Calculations on ytterbium arsenate (No. 141) (+3% uniaxial deformation along [001]) with DFT-HSE06 yield a mean strain normal to the load axis of -0.952 %.